Simulation summary

We ran DFT (LDA) on Ca2SnGeSe4 in P2/m (remark: without LO-TO splitting) and found that its highest phonon wavenumber at q = 0 (without LO–TO splitting) is 233 1/cm.